{"formula": "gaseous PCl2(SMe)⁺", "case": "doublet, cation of: dichloro(methanethiolato)phosphine", "xc": "ωB97X-D3(BJ)", "shortest P–Cl bond length (central atom to ligand) [angstrom]": 1.955, "largest P–Cl separation between centre and ligand [angstrom]": 1.967, "P–S separation [angstrom]": 2.017, "Cl–P–Cl angle [deg]": 110, "Cl-P-S bond angle (min.) [deg]": 107, "largest Cl–P–S bond angle [deg]": 114}
{"formula": "gaseous PCl2(OiPr)⁺", "case": "doublet, cation of: dichloro(isopropoxy)phosphine", "xc": "ωB97X-D3(BJ)", "shortest P–Cl bond length (central atom to ligand) [angstrom]": 1.948, "largest P–Cl separation between centre and ligand [angstrom]": 1.964, "P–O separation [angstrom]": 1.532, "Cl–P–Cl angle [deg]": 111, "Cl-P-O bond angle (min.) [deg]": 108, "largest Cl–P–O bond angle [deg]": 113}
{"formula": "gaseous PCl2(OiPr)⁻", "case": "doublet, anion of: dichloro(isopropoxy)phosphine", "xc": "ωB97X-D3(BJ)", "shortest P–Cl bond length (central atom to ligand) [angstrom]": 2.365, "largest P–Cl separation between centre and ligand [angstrom]": 2.470, "P–O separation [angstrom]": 1.618, "Cl–P–Cl angle [deg]": 161, "Cl-P-O bond angle (min.) [deg]": 91, "largest Cl–P–O bond angle [deg]": 94}
{"formula": "gaseous PCl4", "case": "name: phosphorus tetrachloride", "xc": "ωB97X-D3(BJ)", "shortest P–Cl bond length (central atom to ligand) [angstrom]": 2.005, "largest P–Cl separation between centre and ligand [angstrom]": 2.135, "smallest chlorine–phosphorus–chlorine angle [deg]": 99, "∠(Cl–P–Cl)_max [deg]": 151}
{"formula": "gaseous PCl5⁺", "case": "doublet, in loosely held pieces, cation of: phosphorus pentachloride", "xc": "ωB97X-D3(BJ)", "minimum P-Cl distance [angstrom]": 1.940}
{"formula": "gaseous PCl2(NHtBu)", "xc": "PBE0-D3(BJ)", "shortest P-Cl bond length (center to ligand) [angstrom]": 2.061, "longest P-Cl bond length, centre to ligand [angstrom]": 2.116, "P-N bond length (central atom to ligand) [angstrom]": 1.657, "intrinsic atomic orbital partial charge on the central phosphorus [e]": 0.81, "net Bader charge on the P center [e]": 1.80}